DFT results

Compound; Symmetry; Functional; Result
cesium silver iridium chloride Cs2AgIrCl6; Fm-3m, #225; HSE06; "calculated smallest direct gap 2.18 eV; calculated electronic band gap Eg with SOC included 2.02 eV; calculated SOC-corrected minimum direct gap 2.02 eV"
intermetallic Ca3Ag4Bi4; Immm, #71; r²SCAN+rVV10; "imaginary dielectric function ε2 (interband only) at 0.5 eV 13; imaginary dielectric function ε2 (interband only) at 0.75 eV 7.9; imaginary dielectric function ε2 (interband only) at 1 eV 9.0; imaginary dielectric function ε2 (interband only) at 1.25 eV 12; imaginary dielectric function ε2 (interband only) at 1.5 eV 13; imaginary dielectric function ε2 (interband only) at 2 eV 18"
CeHO; R-3m, #166; HSE06; calculated E_gap 2.49 eV
sodium ruthenium oxide Na2RuO4; P2_1/c, #14; r2SCAN; "energy above the convex hull 0.0 meV per atom; energy of cohesion 4.30 eV/atom; mass density 3.98 g/cm^3"
C7H8IN; P212121; r²SCAN+rVV10; "nearest-neighbour H–N distance 1.01 angstrom; nearest-neighbour C–H distance 1.08 angstrom; minimum C–C interatomic distance 1.39 angstrom; nearest-neighbour C–N distance 1.39 angstrom; nearest-neighbour C–I distance 2.11 angstrom"
intermetallic NiAuBi2; P-3m1, #164; r2SCAN; "mean net atomic charge of Ni from Bader analysis -0.13 e; mean net atomic charge of Au from Bader analysis -0.55 e; mean net atomic charge of Bi from Bader analysis 0.34 e"
potassium copper molybdenum chloride KCuMoCl6; C2/c, #15; r²SCAN+U+rVV10; "mean net atomic charge of K from Bader analysis 0.88 e; mean net atomic charge of Cu from Bader analysis 1.03 e; mean net atomic charge of Mo from Bader analysis 1.77 e; mean net atomic charge of Cl from Bader analysis -0.61 e"
TaV2Mo3; P4/mmm; r2SCAN; "bare plasma frequency ωpl 7.29 eV; √⟨v_F²⟩ 7.03 ×10⁵ m/s; ρλ 6.95 ×10⁻¹⁶ Ω m²; ωp,min 6.58 eV; highest plasma frequency ωp in any direction 7.62 eV; resistivity–mean free path product along the best axis 6.42 ×10⁻¹⁶ Ω m²"
lanthanum magnesium gold silicide La3Mg2Au2Si4; Immm, #71; r2SCAN; "imaginary dielectric function ε2 (interband only) at 3 eV 15; imaginary dielectric function ε2 (interband only) at 5 eV 9.3"
intermetallic Hf2CuAg3; P4mm, #99; r2SCAN; "mean net atomic charge of Hf from Bader analysis 1.48 e; mean net atomic charge of Cu from Bader analysis -0.64 e; mean net atomic charge of Ag from Bader analysis -0.78 e"
calcium indium molybdenum fluoride CaInMoF6; P-31c, #163; HSE06; calculated smallest direct gap 4.10 eV
NbVB3; Cmcm; r2SCAN; E_f -0.82 eV/atom
intermetallic Mg2Pd2Zn15; R-3m, #166; r2SCAN; "bare plasma frequency ωpl 4.63 eV; √⟨v_F²⟩ 7.58 ×10⁵ m/s; ρλ 18.7 ×10⁻¹⁶ Ω m²; ωp,min 4.58 eV; highest plasma frequency ωp in any direction 4.72 eV; resistivity–mean free path product along the best axis 18.6 ×10⁻¹⁶ Ω m²"
Mg2TaRh5B2; P4/mbm; r2SCAN; calculated E_gap 0.00 eV
intermetallic NiPdPtAu; P4mm, #99; r2SCAN; "absorption cross section per unit volume of a small sphere in water from 400 to 700 nm 16 μm²/μm³; absorption cross section per unit volume of a small sphere in water from 700 to 1350 nm 3.5 μm²/μm³"
C2H6Cl4STe; P21/c; r²SCAN+rVV10; E_f -0.43 eV/atom